Calculated properties

crystal  symmetry  system  measured  method  remark  result
NbSiC2  Pm, No. 6  point defect Ta_{Nb} (site 1 of 5), 20% Ta  -  DFT (r2SCAN)  -  density of electronic states g(E) within roughly 0.4 eV on either side of the Fermi level 0.292 states/eV per atom
rock salt indium(III) nitride  Fm-3m, No. 225  -  -  DFT (r2SCAN)  doubtful: the average over energy may be far from the value at the Fermi level itself, and can even change the other way  density of electronic states g(E) within roughly 0.4 eV on either side of the Fermi level 0.008 states/eV per atom
ordered W0.25Mo0.75N  P-6m2, No. 187  point defect C_{N} (next to 6 Mo), 1 in 16  -  DFT (LDA)  -  density of electronic states g(E) within roughly 0.4 eV on either side of the Fermi level 0.383 states/eV per atom
WGeSi  I4mm, No. 107  point defect Ga_{Ge}, 1 in 9  -  vdW-DF-cx  -  density of electronic states g(E) within roughly 0.4 eV on either side of the Fermi level 0.207 states/eV per atom
tetragonal tungsten silicide  I4/mmm, No. 139  point defect Mn_{W}, 1 in 9  -  DFT-PBE  -  density of electronic states g(E) within roughly 0.4 eV on either side of the Fermi level 0.187 states/eV per atom; spin polarization near EF 22.09 %; net spin magnetisation per cell 0.888 μ_B; largest atomic spin magnetic moment 0.881 μ_B
LiPdGa2  Fm-3m  Cu substituting for Pd, 1 in 8  -  DFT-PBE  doubtful: the k-mesh, or the interpolation on it, may be too coarse  density of electronic states g(E) within roughly 0.4 eV on either side of the Fermi level 0.244 states/eV per atom
C1b NiMnSb  -  -  ordered moment = 3.85 μB (half-Heusler, for Mn, spin moment only, XMCD sum rules)  DFT (LDA)  -  density of electronic states g(E) within roughly 0.4 eV on either side of the Fermi level 0.284 states/eV per atom; spin polarization near EF 71.01 %; largest atomic spin magnetic moment 3.897 μ_B
Ga4Al3BN4As4  P3m1, No. 156  -  -  revPBE  -  density of electronic states g(E) within roughly 0.4 eV on either side of the Fermi level 0.116 states/eV per atom
HfW3O8  P1  -  -  DFT-PBE  -  density of electronic states g(E) within roughly 0.4 eV on either side of the Fermi level 0.422 states/eV per atom
pyrite-type platinum dibismuthide  Pa-3, No. 205  -  -  DFT-PBE  doubtful  density of electronic states g(E) within roughly 0.4 eV on either side of the Fermi level 0.352 states/eV per atom
AlB2-type manganese diboride  -  neutral point defect H_{i}, 24-atom cell  -  DFT (r2SCAN)  -  density of electronic states g(E) within roughly 0.4 eV on either side of the Fermi level 0.233 states/eV per atom; spin polarization near EF 5.35 %; net spin magnetisation per cell 0.272 μ_B; largest atomic spin magnetic moment 3.049 μ_B
WMo6C7  P-6m2, No. 187  substitutional vanadium on the molybdenum site (site 1 of 3), 16.7% V  -  DFT (r2SCAN)  -  density of electronic states g(E) within roughly 0.4 eV on either side of the Fermi level 0.302 states/eV per atom
ordered Zr0.5Ti0.5S1.5Se0.5  P3m1, No. 156  point defect Cl_{S} (site 2 of 3), 1 in 12  -  r2SCAN+D3(BJ)  -  density of electronic states g(E) within roughly 0.4 eV on either side of the Fermi level 0.402 states/eV per atom
hexagonal diamond Sn  P63/mmc  P substituting for Sn, 1 in 36  -  DFT (LDA)  -  density of electronic states g(E) within roughly 0.4 eV on either side of the Fermi level 0.199 states/eV per atom
NbWSe4  P-6m2  Mo substituting for W, 1 in 4  -  r2SCAN+rVV10  doubtful: the cells may differ in a second way, such as a distortion that only some of them made, so their differences needn't come from the stated change  density of electronic states g(E) within roughly 0.4 eV on either side of the Fermi level 0.352 states/eV per atom
PtPdNi2SiGe3  Pm, No. 6  -  -  DFT-PBEsol  -  density of electronic states g(E) within roughly 0.4 eV on either side of the Fermi level 0.284 states/eV per atom; formation energy referenced to the Pm phases of PtPdNi2Si4 and PtPdNi2Ge4 11.42 meV atom⁻¹